Compound  Space group  System  Method  Remark  Result
rhombohedral Au3Cu2  R-3m  -  r²SCAN+SOC  -  density of states within about 0.4 eV of the Fermi level 0.302 states/eV per atom
tetragonal In4SbTe3  I4/mmm  Se_Te center (site 2 of 2), 1 in 12  HSE  doubtful: it includes the strain energy of another functional's geometry  substitution energy -0.24 eV
CdI2-type tin(IV) selenide  -  B_Sn center, 1 in 9  r²SCAN+D3(BJ)  -  lattice constant a 3.782 Å; lattice constant c 6.360 Å; mean distance from the doped site to its 6 nearest neighbours 2.530 Å; change in volume per atom 0.391 %
Cr2FeGaN  P4/mmm  neutral Cr-on-Fe antisite, 30-atom cell  HSEsol  -  net spin moment of the cell 51.62 μB; largest spin moment on one atom 3.033 μB
monoclinic Cu2CdGeSeTe3  Cm  (010) surface, 12.8 Å film  HSE  -  surface energy 0.42 J/m²
hexagonal Zr3CoNi2Al3  P-62m  -  HSE  -  formation energy -0.58 eV per atom
monoclinic Cd3Zn4S7  Cm  S_i^{×} center, 28-atom cell  HSE  -  calculated widest gap near the Fermi level 2.546 eV; calculated gap between filled and empty levels 2.546 eV
cubic ScMoCr4  F-43m  Co_Cr center, 25% Co  PBEsol+DMFT  -  largest lasting moment of a d shell in the paramagnet 0.323 μB; largest instantaneous moment of a d shell 2.011 μB
orthorhombic MgCoF4  Cmmm  under +1% of biaxial strain in the (001) plane ({001} on the underlying tetragonal axes)  GGA-PBEsol  -  lattice constant a 6.627 Å; lattice constant b 6.656 Å; lattice constant c 3.096 Å
Y3PdCu2  P4/mmm  -  AM05  -  density of states within about 0.4 eV of the Fermi level 0.751 states/eV per atom
orthorhombic Ta5Pt3  Cmmm  -  GGA-PBEsol  -  volume 16.5 Å³ per atom
tetragonal AgInSiSe4  I-4  Cd_Ag center, 12.5% Cd  HSE  -  calculated widest gap near the Fermi level 2.094 eV; calculated gap between filled and empty levels 0.000 eV
monoclinic InAl7P2As6  Pm  Pb_Al center (site 6 of 7), 1 in 14  r²SCAN  -  lattice constant a 7.032 Å; lattice constant b 4.041 Å; lattice constant c 13.41 Å; mean distance from the doped site to its 4 nearest neighbours 2.737 Å; change in volume per atom 2.414 %
LuO2  C2/m  (010) surface, 5.3 Å film  MACE-MPA-0 (machine-learned potential)  -  surface energy 1.32 J/m²
Rh4PdPt3O8  R-3m  -  MACE-MPA-0 (machine-learned potential)  -  volume 12.4 Å³ per atom
tetragonal CoCu3Al4  P4/mmm  (110) surface, 8.2 Å film  r²SCAN  -  surface energy 1.35 J/m²
Sc2Ru3Al  Cmmm  (100) surface, 10.8 Å film  r²SCAN+SOC  -  density of states within about 0.2 eV of the Fermi level 0.889 states/eV per atom
Ge4SeSTe2  -  sheet  HSE12  doubtful: it includes the strain energy of another functional's geometry  energy of mixing from Ge2SeTe and Ge2STe as such sheets 0.142 meV/atom
Cs2CuMnI3Cl3  Fmm2  -  r²SCAN  -  volume 34.1 Å³ per atom
triclinic Sn2Si4C3Ge3  P1  Sn_Ge^{×} center (next to 3 Si and 1 Sn), 24-atom cell  vdW-DF2  -  density of states within about 0.4 eV of the Fermi level 0.201 states/eV per atom
orthorhombic YTeBr  Pmmn  isolated sheet, 2 layers  r²SCAN+D3(BJ)  -  electron affinity 4.07 eV
rutile-type iridium dioxide  -  (101) surface, 5.2 Å film  r²SCAN  -  mean distance to the nearest neighbour 1.909 Å; distance between the film's outermost nuclei 4.075 Å; shortest distance between two atoms 1.879 Å
orthorhombic Hf5Co2Sb  Fmmm  V_Sb^{×} center, 32-atom cell  HSE  -  density of states within about 0.4 eV of the Fermi level 0.662 states/eV per atom
monoclinic La8Al2Sb2SeS3  C2/m  -  GGA-PBEsol  -  calculated band gap 0.00 eV
monoclinic Pb4CdSeS2Te2  C2/m  -  SevenNet-0 (machine-learned potential)  -  volume 29.4 Å³ per atom
HgZn3Se3Te  P3m1  Bi substituting for Te, 1 in 4  r²SCAN  -  substitution energy 0.95 eV
trigonal MoN (molybdenum mononitride)  P31c  Zn_Mo center (site 1 of 2), 1 in 24  r²SCAN  -  density of states within about 0.4 eV of the Fermi level 0.367 states/eV per atom
orthorhombic Sr3Pd6Sn3AsP2  Fmm2  -  SOGGA  -  density of states within about 0.4 eV of the Fermi level 0.460 states/eV per atom
monoclinic PtSe4  P21/c  -  TM  doubtful: it includes the strain energy of another functional's geometry  formation energy -0.16 eV per atom
tetragonal Ba2SrAg2  P4/mbm  Ba_Sr^{×} center, 30-atom cell  GGA-PBEsol  -  density of states within about 0.4 eV of the Fermi level 0.778 states/eV per atom
monoclinic Nb4Pt  C2/m  -  SOGGA  doubtful: it includes the strain energy of another functional's geometry  formation energy -0.23 eV per atom
monoclinic BaSrTa2N2O4  Cm  -  r²SCAN  -  volume 13.6 Å³ per atom